DFT results

Si(111) with one H bonded to every outermost Si atom, etch step OH(g) → OH (on its neighbour Si and a further Si), with the surface's Si-Si parted (the first reaction of OH• near the Si-Si back bond of (*Si)2Si(OH)2; once the site has reacted with 1 H2O), 1.15 nm² slab cell by r²SCAN+rVV10 (remark: not checked against measurements; its electronic state is in doubt) => E(product) − E(separated reactants) -1.81 eV
COOH(ads) on Ir(111) with an initial EtCp coverage of 1.9 per nm², slab cell with a surface area of 1.61 nm² by rev-vdW-DF2 => minimum adsorbate–surface O–Ir distance 2.23 angstrom, minimum adsorbate–surface C–Ir distance 1.98 angstrom, length of the longest O-C bond within the adsorbed species 1.34 angstrom, O–H bond length in the adsorbate 0.98 angstrom
amorphous InGaZnO4 of low density (5.24 g/cm³), O atom (neighbours Zn at 1.92 Å (which has 4 O), Zn at 1.97 Å (4 O), Zn at 2.13 Å (4 O), In at 2.17 Å (6 O)), defect-free, quenched sample 5, 1 eV broadening, energy scale calibrated to ZnO's measured peak by r²SCAN with a full core hole (remark: not checked against measurements; a learned potential made the glass) => O K-edge absorption intensity at the top of peak 1 of 2 (as a cross section) 1.19 Mb, oxygen K-edge photoabsorption cross section at peak 2 of 2 0.50 Mb
B on Si's site with added H near the interface of nitrided SiO2 on the polar faces of 4H-SiC, 3.7 Å deep on the 4H-SiC side of interface 1, nitrided SiO2/Si-face 4H-SiC(0001) by r²SCAN (remark: one site in one model; not checked against measurements) => binding energy of H relative to a free H atom (positive if bound), charge state 0 before and after binding 3.80 eV, binding energy of H relative to a free H atom (positive if bound), charge state -1 before and after binding 1.53 eV, binding energy relative to an isolated H atom (positive if bound) with the Fermi level at the 4H-SiC valence band maximum 3.80 eV, H binding energy Eb (free-atom reference, positive if bound, EF at 4H-SiC midgap) 3.20 eV, energy cost of removing the bound H as a free atom with EF at the conduction band edge of 4H-SiC 1.90 eV
α-alumina (R-3c), Si replacing Al complexed with Hf replacing Al, C3-symmetric defect with net charge 0 by r²SCAN => ⟨d(Si–O)⟩ over 3 O neighbors of the defect Si 1.720 angstrom, net spin magnetic moment 0 μ_B
hafnon (hafnium silicate), Zn replacing Hf, charge -1, spin 1/2, about Cs symmetry, nucleus: Zn with 6 O at 2.06 to 2.26 Å, part of the defect, 2.7 Å from the atom with the most spin by HSE (remark: this charge is never the stable one; the isotropic part lacks core polarization) => isotropic hyperfine coupling constant of ⁶⁷Zn -5.72 MHz, ⁶⁷Zn dipolar hyperfine coupling T (A∥ = a_iso + 2T) 0.64 MHz
cubic aluminum antimonide (F-43m), Te_Sb at the Al core of the 30° Shockley partial dislocation, Burgers vector 1/6⟨112⟩, line along ⟨110⟩, glide plane (111), core structure: glide set, with its core atoms paired along the line, one defect per 17.5 Å of line by r²SCAN (remark: this method missed its lab check in Si; includes the potential of a charged line, which depends on the cell) => binding energy to the dislocation in charge state +1 (positive = attractive) 0.34 eV
amorphous Ga-Zn oxide (Ga:Zn = 1:1), Ga atom (bonded to 4 O; 3.85 Å from the defect) (the lower in shift of 2 such) at an O vacancy holding two H (charge +2; as one H on metal and a hydroxyl; the missing O was bonded to 2 Ga and 1 Zn; nearest metals Zn at 1.7 Å, Ga at 1.8 Å, Ga at 3.0 Å, Ga at 3.1 Å and Ga at 3.6 Å) by r²SCAN (remark: not checked against measurements; a learned potential made the glass; includes a lasting rearrangement of the glass; without the cell's charged background, about 0.2 eV higher per unit of positive charge; with the core hole its sign may differ) => Ga 1s binding energy shift in the initial-state approximation, relative to the Ga mean in the pristine film -0.25 eV, initial-state Ga 1s core-level binding energy shift relative to the same atom in the defect-free structure -0.02 eV
α-cristobalite SiO2(101) with 4.9 single silanols per nm², band of the antisymmetric C-H stretch of CH3 bonded to O (6 modes per cell) at the reacting site before the step O-Hf(OMe)3* + H2O → O-Hf(OH)(OMe)2* + MeOH (earlier: Hf(OMe)4 monomer binds at O-H and loses OMe as MeOH), 1.6 nm² cell by rev-vdW-DF2 (remark: not checked against measurements) => surface-normal component of the infrared intensity per cell 39 km/mol
Y/Mo co-substituted anatase TiO2 with 2 Y and 1 Mo on the Ti sublattice per 16 f.u., relaxed to zero stress, lowest-energy configuration sampled, SG P1 by r²SCAN+rVV10 (remark: not checked against measurements) => mean bond distance around Ti 1.938 angstrom, shortest Ti bond length 1.744 angstrom, effective coordination number (ECoN) of Ti 5.6, maximum deviation of titanium from its ideal crystallographic position 0.28 angstrom, mean bond distance around Mo 1.871 angstrom, shortest Mo bond length 1.735 angstrom
MgZnO2 (Pmc21) with Si on 6.25% of the Zn sites (1.3×10²¹ cm⁻³), ordered alloy, periodic array of neutral dopants, at the undoped r2SCAN lattice, no spin-orbit coupling by r²SCAN (remark: not checked against measurements) => EV(doped) − EV(undoped) with the host cores aligned -0.023 eV, retained spectral weight at the valence band maximum (VBM) 84 %, Si contribution to the valence band maximum 0.0 %, ΔE_CBM (doped minus undoped, host cores aligned) -0.146 eV, unfolded spectral weight of the conduction band minimum 98 %, Si contribution to the conduction band minimum 1.2 %
hexagonal RuTiP (P-62m) by RPBE (remark: not checked against measurements; the lattice has imaginary phonons at 295 K in one or more functionals) => squared Drude plasma frequency (ħω_p)² along a 3.23 eV², squared Drude plasma frequency (ħω_p)² along c 14.9 eV²
β-Si3N4 (0001) surface with NH2 and NH densities of 6.0 and 6.0 nm⁻², respectively, reaction N-H* + N-SiHCl2* → (N)2SiHCl* + HCl (later ligand exchange; following N-H* + SiHCl3 → N-SiHCl2* + HCl; the grafted Si is bonded to one NH of the surface), in-plane supercell area 1.50 nm² by r²SCAN+rVV10 (remark: this method missed its lab check on barriers; a higher saddle may lie on the way; the saddle covers only a later part of the step; the saddle covers only part of the step) => reverse barrier from the adsorbed products 0.31 eV
a 2-atom Fe cluster on Mo(110), lowest flat-lying form by r²SCAN+rVV10 => minimum Fe-Fe interatomic distance in the cluster 2.59 angstrom, closest contact with a surface Mo atom 2.40 angstrom, Σq_Bader over the cluster atoms -0.11 e, cluster net spin magnetic moment from Hirshfeld analysis 6.2 μ_B, E_adh (vs. isolated cluster at its as-adsorbed geometry, positive if bound) 7.14 eV
clean (010) face of orthorhombic NiSi (Pnma, shortest axis b), I atom (bonded to Ti, and to Ni of the surface; one of 2 alike) of intact adsorbed TiI4, adsorption density 0.89 nm⁻² by r²SCAN+rVV10 (remark: the thin slab distorts; the surface is metastable, as it has a lower form; partly dissociated, with a bond stretched by over 18%; at best metastable, as a reacted form is lower) => interatomic distance between bonded I and Ti atoms 2.81 angstrom, length of the I-Ni bond to the substrate 2.60 angstrom, perpendicular height above the outermost heavy atom of the adsorbate-free substrate 2.8 angstrom
HfZrO4 (Pc), F on O's site next to La on Hf's site, polar orthorhombic phase, Hf and Zr in alternate (001) planes, charge -1, spin 1/2, on the O site with 1 Hf and 2 Zr at a mean 2.11 Å, about C1 symmetry, nucleus: F with 2 Zr at 2.16 to 2.19 Å and 1 La at 2.44 Å, part of the defect, 2.16 Å from the atom with the most spin by DD-PBE0 on HSE06 geometries => a_iso(¹⁹F) -2.00 MHz, ¹⁹F dipolar hyperfine coupling T (A∥ = A_iso + 2T) 6.77 MHz, atomic spin population (Voronoi partitioning) 0.013 electrons
bare (110)-oriented tungsten surface, C atom (bonded to H and 2 C, and to 2 W of the surface) of intact adsorbed benzaldehyde, adsorption density 0.88 nm⁻² by RPBE ΔSCF on r²SCAN+rVV10 geometries (remark: its lab check passed, but had no case like this) => C 1s BE (vs. EF, one-point calibration to experiment) 284.63 eV
rutile tin dioxide, Zn replacing Sn complexed with Ta replacing Sn, charge 0, spin 1/2, about Cs symmetry, nucleus: Ta with 6 O at 1.86 to 2.09 Å, part of the defect, 4.92 Å from the atom with the most spin by r²SCAN on HSE06 geometries (remark: transition-metal guests' couplings missed their lab check; the isotropic part lacks core polarization; in a test radical the isotropic part was over 25% off the all-electron value) => dipolar hyperfine coupling constant of ¹⁸¹Ta (T in A∥ = a_iso + 2T) 0.07 MHz
the reaction Ru(acac)2(CO)2* → Ru(CH3C(O)CHC(CH2)O)(acac)(CO)2* + H* on Ru(10-15) precovered with 8.9 H per nm², 1.69 nm² cell, acac: acetylacetonate by rev-vdW-DF2 => breaking C-H bond distance at the TS 1.46 angstrom, magnitude of the TS imaginary frequency with the slab atoms held fixed 905 cm^-1, net charge on the adsorbate at the saddle point (Bader partitioning) -1.28 e, E_ZPE(TS) − E_ZPE(IS) -0.22 eV
reaction AlH3(N(CH3)3)* → AlH2(N(CH3)3)* + H* on Al/Ni-terminated NiAl(110) precovered with 3.7 (Cp) per nm², slab cell with a surface area of 1.64 nm² by harmonic transition-state theory on rev-vdW-DF2 (remark: this method missed its lab check on clean surfaces' barriers; the layer rearranges into a higher form than its reference, and a lower one may exist; may be too fast, as any rise to the separated fragments isn't counted) => log10 of the forward rate constant in s⁻¹ at 200 °C 12.4, log10 of the forward rate constant in s⁻¹ at 300 °C 12.5, log10 of the forward rate constant in s⁻¹ at 400 °C 12.6, log10(reaction probability per collision from the gas) at 300 °C, site blocking by the layer ignored 0.0
O dangling bond (backed by one Si) with added F near the interface of SiO2 on Si(001) (model 3), 5.4 angstroms inside the SiO2 (amorphous) from interface 1 by HSE (remark: one site in one model; the site was built around H, so may be tight; a lower structure may be missing; not checked against measurements) => binding energy of F relative to a free F atom (positive if bound), charge state 0 before and after binding 1.94 eV
tetragonal molybdenum disilicide (I4/mmm), (001) cleavage through a layer of substitutional Ir on Mo sites, C11b-type structure, Ir coverage 2.44 nm⁻² (1 per 4 in-plane primitive cells), neutral supercell, cut across a 1.33 Å interplanar gap, both faces Si-terminated by r²SCAN+rVV10 on r²SCAN geometries (remark: not checked against measurements) => change in rigid work of separation per Ir atom relative to the pure crystal -1.30 eV, critical stress σc for rigid cleavage, estimated at the r²SCAN peak-stress opening 34.2 GPa, relative change in peak traction compared with the pure crystal, estimated at the r2SCAN peak opening -5.9 %
gas-phase reaction Zr(SiH3)4 → Zr(SiH3)3 + SiH3 by a collision-limit estimate on ωB97M-V//PBE0-D3(BJ) (remark: not checked against measurements) => log10(k∞,max/s⁻¹) at 300 °C -2.1, log10(k∞,max/s⁻¹) at 400 °C 0.9
initially bare ZrN(100), after adsorbing 4.8 S per nm², reaction S(g) → S(surface), 0.84 nm² cell by r²SCAN+rVV10 (remark: not checked against measurements; a rebuilt layer, which a real surface needn't reach) => cumulative average reaction energy up to this coverage, starting from zero -4.91 eV